Simulation summary

gaseous RuOBr3, name: tribromooxoruthenium by G0W0@ωB97X-D3(BJ)//ωB97X-D3(BJ) (remark: not checked against measurements) => IE of occupied level 7, numbered from the top with degenerate levels merged 11.9 eV, IE of occupied level 8, numbered from the top with degenerate levels merged 12.4 eV, IE of occupied level 9, numbered from the top with degenerate levels merged 12.9 eV, IE of occupied level 10, numbered from the top with degenerate levels merged 13.3 eV, IE of occupied level 11, numbered from the top with degenerate levels merged 13.4 eV, IE of occupied level 12, numbered from the top with degenerate levels merged 13.8 eV
gaseous SnH2Cl, name: chlorodihydridotin by G0W0@ωB97X-D3(BJ)//ωB97X-D3(BJ) (remark: not checked against measurements) => IE of occupied level 7, numbered from the top with degenerate levels merged 12.8 eV, IE of occupied level 8, numbered from the top with degenerate levels merged 12.9 eV, IE of occupied level 9, numbered from the top with degenerate levels merged 16.5 eV, IE of occupied level 10, numbered from the top with degenerate levels merged 17.2 eV, IE of occupied level 11, numbered from the top with degenerate levels merged 24.6 eV
gaseous AsF5, name: arsenic pentafluoride by G0W0@ωB97X-D3(BJ)//ωB97X-D3(BJ) (remark: not checked against measurements) => IE of occupied level 7, numbered from the top with degenerate levels merged 23.8 eV, IE of occupied level 8, numbered from the top with degenerate levels merged 37.1 eV, IE of occupied level 9, numbered from the top with degenerate levels merged 38.5 eV, IE of occupied level 10, numbered from the top with degenerate levels merged 38.9 eV, IE of occupied level 11, numbered from the top with degenerate levels merged 40.2 eV
gaseous SiCpH2, name: (cyclopentadienyl)dihydridosilicon by G0W0@ωB97X-D3(BJ)//ωB97X-D3(BJ) (remark: not checked against measurements) => IE of occupied level 7, numbered from the top with degenerate levels merged 12.4 eV, IE of occupied level 8, numbered from the top with degenerate levels merged 12.5 eV, IE of occupied level 9, numbered from the top with degenerate levels merged 13.1 eV, IE of occupied level 10, numbered from the top with degenerate levels merged 14.0 eV, IE of occupied level 11, numbered from the top with degenerate levels merged 14.1 eV, IE of occupied level 12, numbered from the top with degenerate levels merged 16.7 eV
gaseous Hf(NMe2)2(OH), name: bis(dimethylamido)(hydroxo)hafnium by G0W0@ωB97X-D3(BJ)//ωB97X-D3(BJ) (remark: not checked against measurements) => IE of occupied level 7, numbered from the top with degenerate levels merged 11.9 eV, IE of occupied level 8, numbered from the top with degenerate levels merged 12.8 eV, IE of occupied level 9, numbered from the top with degenerate levels merged 13.2 eV, IE of occupied level 10, numbered from the top with degenerate levels merged 13.7 eV, IE of occupied level 11, numbered from the top with degenerate levels merged 15.0 eV, IE of occupied level 12, numbered from the top with degenerate levels merged 15.3 eV
gaseous Ir(EtCp)2, name: bis(ethylcyclopentadienyl)iridium by G0W0@ωB97X-D3(BJ)//ωB97X-D3(BJ) (remark: not checked against measurements) => IE of occupied level 7, numbered from the top with degenerate levels merged 8.1 eV, IE of occupied level 8, numbered from the top with degenerate levels merged 8.2 eV, IE of occupied level 9, numbered from the top with degenerate levels merged 8.4 eV, IE of occupied level 10, numbered from the top with degenerate levels merged 9.6 eV, IE of occupied level 11, numbered from the top with degenerate levels merged 10.2 eV, IE of occupied level 12, numbered from the top with degenerate levels merged 10.4 eV
gaseous IrBr4, name: iridium tetrabromide by G0W0@ωB97X-D3(BJ)//ωB97X-D3(BJ) (remark: not checked against measurements; a ground state's spin is unsure) => IE of occupied level 7, numbered from the top with degenerate levels merged 12.3 eV, IE of occupied level 8, numbered from the top with degenerate levels merged 12.8 eV, IE of occupied level 9, numbered from the top with degenerate levels merged 12.9 eV, IE of occupied level 10, numbered from the top with degenerate levels merged 13.2 eV, IE of occupied level 11, numbered from the top with degenerate levels merged 13.6 eV, IE of occupied level 12, numbered from the top with degenerate levels merged 13.7 eV
gaseous ZrCl2(NEt2), name: dichloro(diethylamido)zirconium by G0W0@ωB97X-D3(BJ)//ωB97X-D3(BJ) (remark: not checked against measurements) => IE of occupied level 7, numbered from the top with degenerate levels merged 12.3 eV, IE of occupied level 8, numbered from the top with degenerate levels merged 12.6 eV, IE of occupied level 9, numbered from the top with degenerate levels merged 12.8 eV, IE of occupied level 10, numbered from the top with degenerate levels merged 13.1 eV, IE of occupied level 11, numbered from the top with degenerate levels merged 13.6 eV, IE of occupied level 12, numbered from the top with degenerate levels merged 14.1 eV